{"formula": "Fe2SeTe", "sg": "P-6m2", "case": "(11-20) surface, 7.8 Å film", "xc": "GGA-PBEsol", "density of states within about 0.2 eV of the Fermi level [states/eV per atom]": 1.135, "spin polarisation near the Fermi level [%]": -31.72, "largest spin moment on one atom [μB]": 1.580}
{"formula": "Zr3SnS8", "sg": "P-3m1", "case": "sheet, 2 layers", "xc": "WC", "remark": "doubtful", "density of states within about 0.2 eV of the Fermi level [states/eV per atom]": 0.096}
{"formula": "NbWCN(010) surface", "sg": "Cm", "case": "thickness t = 7.3 Å", "xc": "DFT-LDA", "density of states within about 0.2 eV of the Fermi level [states/eV per atom]": 0.542}
{"formula": "Hf₂CSi(100) surface", "sg": "Pmn2₁", "case": "thickness t = 4.8 Å", "xc": "GGA-PBE", "density of states within about 0.2 eV of the Fermi level [states/eV per atom]": 0.757}
{"formula": "Mn₃Ir", "case": "(0001)-oriented slab, ≈8-Å-thick layer", "xc": "r²SCAN", "density of states within about 0.2 eV of the Fermi level [states/eV per atom]": 1.151}
{"formula": "TiWNi₄(100) surface", "sg": "C2/m", "case": "thickness t = 15.7 Å", "xc": "GGA-PBE", "density of states within about 0.2 eV of the Fermi level [states/eV per atom]": 0.861}
{"formula": "CeFeSi", "sg": "P4/nmm", "xc": "GGA-PBE", "remark": "doubtful", "density of states within about 0.2 eV of the Fermi level [states/eV per atom]": 1.391, "spin polarisation near the Fermi level [%]": 47.44}
{"formula": "Hf₂WTiC₄(010) surface", "sg": "C2/m", "case": "thickness t = 7.9 Å", "xc": "GGA-PBE", "density of states within about 0.2 eV of the Fermi level [states/eV per atom]": 0.308}
{"formula": "Ti₃Mo₄(110) surface", "sg": "C2/m", "case": "thickness t = 4.2 Å", "xc": "optB88-vdW", "density of states within about 0.2 eV of the Fermi level [states/eV per atom]": 1.440}
{"formula": "In₂PSb", "sg": "P3m1", "xc": "GGA-PBEsol", "density of states within about 0.2 eV of the Fermi level [states/eV per atom]": 0.052, "shear modulus (Hill average) [GPa]": 23.09, "Young's modulus (Hill average) [GPa]": 60.53, "elastic constant C11 [GPa]": 84.77, "elastic constant C12 [GPa]": 40.60, "elastic constant C13 [GPa]": 30.81}
{"formula": "rocksalt TaC(001) surface", "sg": "Fm3̄m", "case": "thickness t = 4.4 Å", "xc": "GGA-PBE", "density of states within about 0.2 eV of the Fermi level [states/eV per atom]": 0.358}
{"formula": "MnCo₂(0001) surface", "sg": "P3̄m1", "case": "thickness t = 11.9 Å", "xc": "GGA-PBEsol", "remark": "doubtful", "density of states within about 0.2 eV of the Fermi level [states/eV per atom]": 1.631}
{"formula": "VMoN₂(112̄0) surface", "sg": "P6̄m2", "case": "thickness t = 8.5 Å", "xc": "GGA-PBEsol", "density of states within about 0.2 eV of the Fermi level [states/eV per atom]": 0.577}
{"formula": "WPt(001) surface", "sg": "Pmma", "case": "thickness t = 5.0 Å", "xc": "GGA-PBE", "density of states within about 0.2 eV of the Fermi level [states/eV per atom]": 0.787}
{"formula": "PdNb2S3Se3", "sg": "Cm", "case": "sheet, 2 layers", "xc": "rev-vdW-DF2", "density of states within about 0.2 eV of the Fermi level [states/eV per atom]": 0.188}
{"formula": "Cu₄Zn(110) surface", "sg": "I4/m", "case": "thickness t = 12.3 Å", "xc": "revPBE", "density of states within about 0.2 eV of the Fermi level [states/eV per atom]": 0.308}
{"formula": "Ta₂NbP₃", "case": "(101̄0)-oriented slab, film thickness ca. 10 Å, Miller–Bravais indices {11-20} in the underlying hexagonal lattice", "xc": "optB86b-vdW", "density of states within about 0.2 eV of the Fermi level [states/eV per atom]": 0.473}
{"formula": "FeB-type HfSi", "sg": "Pnma", "case": "(001) surface, 15.6 Å film", "xc": "GGA-PBEsol", "density of states within about 0.2 eV of the Fermi level [states/eV per atom]": 0.549}
{"formula": "Ta", "case": "(001)-oriented slab, ≈10-Å-thick layer", "xc": "SCAN", "density of states within about 0.2 eV of the Fermi level [states/eV per atom]": 0.810}
{"formula": "BaIr2P2", "sg": "I4/mmm", "xc": "GGA-PBEsol", "density of states within about 0.2 eV of the Fermi level [states/eV per atom]": 0.516}
{"formula": "GeSi₄C", "sg": "P3m1", "xc": "r²SCAN", "density of states within about 0.2 eV of the Fermi level [states/eV per atom]": 0.046}
{"formula": "rock-salt YSb", "sg": "Fm-3m", "case": "(001) surface, 15.5 Å film", "xc": "revPBE", "density of states within about 0.2 eV of the Fermi level [states/eV per atom]": 0.118}
{"formula": "TaVN2", "sg": "P-6m2", "xc": "GGA-PBEsol", "remark": "doubtful", "density of states within about 0.2 eV of the Fermi level [states/eV per atom]": 0.088}
{"formula": "SnCuO₂", "sg": "P4mm", "case": "2D form, 2-layer stack", "xc": "DFT-LDA", "remark": "doubtful", "density of states within about 0.2 eV of the Fermi level [states/eV per atom]": 0.325}
{"formula": "ScAu₂", "case": "(001)-oriented slab, t ≈ 13 Å, outermost Au atoms replaced with Ag", "xc": "PBEsol+SOC", "remark": "doubtful", "density of states within about 0.2 eV of the Fermi level [states/eV per atom]": 0.531}
{"formula": "Nb₂WCrN₂(110) surface", "sg": "P4mm", "case": "thickness t = 8.7 Å", "xc": "GGA-PBEsol", "remark": "doubtful", "density of states within about 0.2 eV of the Fermi level [states/eV per atom]": 0.480}
{"formula": "BeAlB", "case": "(110)-oriented slab, t ≈ 9 Å, outermost Al atoms replaced with Zn", "xc": "GGA-PBEsol", "remark": "doubtful", "density of states within about 0.2 eV of the Fermi level [states/eV per atom]": 0.250}
{"formula": "TiVGe₂Si₂(110) surface", "sg": "F222", "case": "thickness t = 6.2 Å", "xc": "DFT-LDA", "density of states within about 0.2 eV of the Fermi level [states/eV per atom]": 0.619}
{"formula": "TiSiGe(001) surface", "sg": "P2/c", "case": "thickness t = 9.0 Å", "xc": "GGA-PBE", "density of states within about 0.2 eV of the Fermi level [states/eV per atom]": 0.561}
{"formula": "BiInAsSb", "sg": "R3m", "case": "(11-20) surface, 8.2 Å film", "xc": "DFT-LDA", "density of states within about 0.2 eV of the Fermi level [states/eV per atom]": 0.377}
{"formula": "HfSTe", "sg": "P3m1", "case": "2D form, 4-layer stack", "xc": "PBE+rVV10L", "density of states within about 0.2 eV of the Fermi level [states/eV per atom]": 0.227}
{"formula": "HfWO4", "case": "(010) film, about 10 Å thick ({110} on the underlying tetragonal axes)", "xc": "r²SCAN", "density of states within about 0.2 eV of the Fermi level [states/eV per atom]": 0.653}